compound & symmetry & method & remark & bulk modulus [GPa] \\
\hline
monoclinic AgAl$_{6}$ & C2/m & hybrid DFT (HSE06) & - & 85 \\
orthorhombic InB$_{4}$Sb$_{5}$ & Imm2 & SevenNet-0 (machine-learned potential) & - & 87 \\
CaZnRuSi2 & I-4m2 & DFT (PBEsol) & - & 115 \\
tetragonal LaAu$_{2}$GeSi & I4mm & HISS & - & 113 \\
orthorhombic HfSi$_{2}$GeO$_{8}$ & Cmm2 & DFT (PBEsol) & - & 253 \\
tetragonal LiIn$_{2}$SbTe$_{2}$ & I$\bar{4}$m2 & DFT (PBEsol) & - & 31 \\
tetragonal ZrTi$_{2}$Mo & P4/mmm & EAM (force field) & doubtful: it relaxed to a cell whose proportions differ from the given one's by over 8% & 146 \\
Ta2Ru2CN3 & Pmm2 & DFT (PBEsol) & - & 338 \\